Simulation summary

BaZrSiO5 [C2/c, #15] / PBEsol / mean Zr–neighbor distance (6 nearest neighbors) 2.103 Å
HfZrPt2S6Se2 [Cm] / r2SCAN+D3(BJ) / mean Zr–neighbor distance (6 nearest neighbors) 2.558 Å / mean Hf–neighbor distance (6 nearest neighbors) 2.538 Å
HfZrSn2O8 [Immm, #71] / r2SCAN / mean Zr–neighbor distance (6 nearest neighbors) 2.098 Å
ZrBr4 [P2/c, #13] / HSE06+D3 / mean Zr–neighbor distance (6 nearest neighbors) 2.648 Å
TlZrS2Cl [P2_1/m, #11] / HSE06 / mean Zr–neighbor distance (6 nearest neighbors) 2.552 Å
PbZrO3 [Cm, #8] / PBEsol / mean Zr–neighbor distance (6 nearest neighbors) 2.101 Å
ZrMoS2SeTe [P1, #1] / r2SCAN+D3(BJ) / mean Zr–neighbor distance (6 nearest neighbors) 2.650 Å
WTiZrSnS8 [P-1, #2] / r2SCAN / mean Zr–neighbor distance (6 nearest neighbors) 2.559 Å
ZrTaSn2S4Se4 [C2/m, #12] / r2SCAN+rVV10 / mean Zr–neighbor distance (6 nearest neighbors) 2.681 Å / mean Ta–neighbor distance (6 nearest neighbors) 2.609 Å
Hf2ZrSSe5 [Cm, #8] / HSE06+D3 / mean Zr–neighbor distance (6 nearest neighbors) 2.660 Å / mean Hf–neighbor distance (6 nearest neighbors) 2.639 Å
Zr3N4 [C2/m] / r2SCAN / mean Zr–neighbor distance (6 nearest neighbors) 2.233 Å